HISS predicts that an O vacancy near the interface of SiO2 on the (0001) and (000-1) faces of 4H-SiC (3.4 Å deep in amorphous SiO2 measured from interface 1, SiO2 on the (0001) Si face of 4H-SiC, site bonded to 2 Si atoms) (remark: one site in one model; the same calculation in HSE06 missed its lab check) has a transition level above valence band of 4H-SiC (+2/0) of 1.30 eV.